Computed values

formula, case, theory, remark, initial-state N 1s core-level binding energy shift relative to the pristine crystal for an atom 0.1 Å from the defect center [eV], initial-state N 1s core-level binding energy shift relative to the pristine crystal for an atom 3.1 Å from the defect center [eV], "initial-state N 1s BE shift vs. the perfect crystal (avg. of 2 atoms, 3.2 Å from defect center) [eV]", "initial-state N 1s BE shift vs. the perfect crystal (avg. of 2 atoms, 3.3 Å from defect center) [eV]", initial-state N 1s core-level binding energy shift relative to the pristine crystal for an atom 3.4 Å from the defect center [eV], initial-state N 1s core-level binding energy shift relative to the pristine crystal for an atom 4.4 Å from the defect center [eV]
α-gallium nitride, "lithium–indium defect pair (Liᵢ–In_Ga), charge +1", r²SCAN, such values missed their lab check, 0.46, 0.52, 0.57, 0.18, 0.22, 0.54